Calculated properties

Crystal	Space group	Method	Enthalpy of formation [eV per atom]	experiment
double perovskite Sr₂EuSbO₆	-	r2SCAN meta-GGA	-2.74	-
CaGa intermetallic	Cmcm	r2SCAN meta-GGA	-0.54	-
CaAlSiH	P3m1	r2SCAN meta-GGA	-0.47	-
monoclinic K₃YF₆	-	r2SCAN meta-GGA	-3.58	-
La₂NiGa intermetallic	P2₁/m	r2SCAN+rVV10	-0.47	-
La₂Mn₃IrSi₄ (lanthanum manganese iridium silicide)	P4̄m2	r2SCAN meta-GGA	-0.76	-
Ag₂PdO₂ (silver palladium oxide)	Immm	r2SCAN meta-GGA	-0.31	-
Suzuki-type Li6MgBr8	Fm-3m	r2SCAN meta-GGA	-1.74	-
wulfenite (PbMoO4)	I41/a	r2SCAN meta-GGA	-1.97	formation enthalpy = -1051.9 kJ/mol, or -1.817 eV/atom (wulfenite, 298.15 K)
NbAs₂ (niobium arsenide)	C2/m	r2SCAN meta-GGA	-0.61	-
TcAl intermetallic	P4/mmm	r2SCAN meta-GGA	-0.28	-
MgZn₃Se₄ (magnesium zinc selenide)	I4̄2m	HSEsol	-0.99	-